When orthorhombic Ti3SnO8 (Cmmm, No. 65) is calculated with r²SCAN+U, the bulk modulus is 227 GPa. When YIn7O12 (R-3) is calculated with the study of doping limits (r²SCAN, against HSE06's band edges), the p-type doping limit above the valence-band top is 0.97 eV and the n-type doping limit below the conduction-band bottom is -1.57 eV. When hexagonal MgNb12InSi4C6 (P-6, No. 174) is calculated with DFT (r2SCAN), the formation energy is -0.54 eV/atom. When Na2BiNbO6 (R-3) is calculated with DFT (r2SCAN), the shear modulus is 37 GPa and the Young's modulus is 96 GPa. When SnGeF6 (R-3) is calculated with DFT (r2SCAN), the theoretical band gap is 3.87 eV. We ran r²SCAN+rVV10 on tetragonal BaSiP2 (I-42d, No. 122) and found that its net magnetic moment is 0.00 μB/atom. We ran HSE06 with independent particles on tetragonal Cs2K2Mg3F10 (I4/mmm, No. 139) (wavelength: 589) and found that its absorption coefficient at 589 nm on HSE06's bands is 0 per μm, its electronic permittivity by independent particles on HSE06's bands is 2.16 and its Abbe number on HSE06's bands is 102.5. We ran DFT (r2SCAN) on the (100) surface of LaRhGe3 (Pm-3n) (another cut) and found that its surface energy is 0.93 J/m2. When orthorhombic Cs2PdAu2 (Cmce, No. 64) is calculated with r²SCAN+rVV10, the shear modulus is 17 GPa and the Young's modulus is 44 GPa. When cubic Sr2Sb2O7 (Fd-3m, No. 227) is calculated with DFT (r2SCAN), the shear modulus is 93 GPa and the Young's modulus is 230 GPa. When the monoclinic CuTaO3(0 0 1) surface (C2/m, No. 12) (on: cation) is calculated with DFT (r2SCAN), the adsorption energy of H2O on a metal or metalloid ion is -1.30 eV, the adsorption energy of NH3 on a metal or metalloid ion is -1.70 eV and the adsorption energy of H2O on a metal or metalloid ion less that of NH3 is 0.40 eV. When orthorhombic Ba2Ag2ZnO2Se2 (Cmce, No. 64) is calculated with the study of doping limits (r²SCAN, against HSE06's band edges), the n-type doping limit below the conduction-band bottom is 0.83 eV and the p-type doping limit above the valence-band top is 0.13 eV. We ran r²SCAN+rVV10 on trigonal Tl2WO6 (P321, No. 150) and found that its density is 9.67 g/cm³, its energy above competing phases is 35 meV/atom and its cohesive energy is 4.83 eV/atom. We ran r²SCANh on Ni2V4MoO15 (C2/m) and found that its band gap by r2SCANh is 3.01 eV. When Dy2O3 (Ia-3) is calculated with DFT (r2SCAN), the elongation of the equilibrium shape is 1, the flatness of the equilibrium shape is 1, the mean surface energy of the equilibrium shape is 1.10 J/m², the formation energy of a 5 nm particle is -3.765 eV per atom and the sphericity of the equilibrium shape is 0.85. In experiments on SiSe2 (Ibam), the density is 3.65 g/cm³. We ran HSE06+D3 on orthorhombic SiSe2 (Ibam, No. 72) and found that its theoretical least direct gap is 2.86 eV, its density is 3.92 g/cm³ and its energy above competing phases is 20 meV/atom.